crystal	case	functional	remark	minimum energy thermochemically required for the reaction at 0 K [eV]
gas-phase DI process e⁻ + H2NCH2CH2NH2 → NH2CH2CH2⁺ + NH2 + 2e⁻ accompanied by isomerization of the fragment ion	parent molecule: ethylenediamine	CCSD(T)//ωB97X-D3(BJ)	-	8.90
neutral loss of OH on electron ionization of gaseous IrCl(OH) (products: IrCl⁺ + OH + 2 e⁻)	-	CCSD(T)//ωB97X-D3(BJ)	not checked against measurements	12.89
the gas-phase ion-pair formation e⁻ + OtBu → tBu⁺ + O⁻ + e⁻	parent molecule: tert-butoxyl radical	B2GP-PLYP-D3(BJ)//ωB97X-D3(BJ)	not checked against measurements	9.13
capture of a free electron by vapor-phase Se(NCO)2 with dissociation to Se(NCO)⁻ + NCO	-	ωB97M-V//ωB97X-D3(BJ)	not checked against measurements	-0.11
the gas-phase dissociative electron attachment e⁻ + Se(SiH3)Cl → Se(SiH3)⁻ + Cl	-	PBE0-D3(BJ)//ωB97X-D3(BJ)	not checked against measurements	-0.03
dissociative ionization of gaseous Ir(CO)(PH3) by electron impact to give Ir(CO) + PH3⁺ + 2 e⁻	-	B2GP-PLYP-D3(BJ)//ωB97X-D3(BJ)	not checked against measurements	11.58
electron-impact ion-pair formation from gas-phase TiHF giving TiH⁺ and F⁻	-	r2SCAN-D4//ωB97X-D3(BJ)	not checked against measurements	9.88
dissociative attachment process e + GaCl2Br → Cl⁻ + GaClBr in the gas phase	-	CCSD(T)//ωB97X-D3(BJ)	not checked against measurements	0.60